First-principles data

Rh2Si (No. 62), isostructural with Co2Si, axes chosen so that b < a < c, pulled parallel to [001], only the axial stress nonzero / DFT-r2SCAN / length of the most stretched Rh–Si bond at 12.5% tensile strain: 2.902 Å / length of the most stretched Rh–Si bond at 15% tensile strain: 3.033 Å / length of the most stretched Rh–Si bond at 17.5% tensile strain: 3.127 Å / length of the most stretched Rh–Si bond at 20% tensile strain: 3.199 Å / length of the most stretched Rh–Si bond at 22.5% tensile strain: 3.263 Å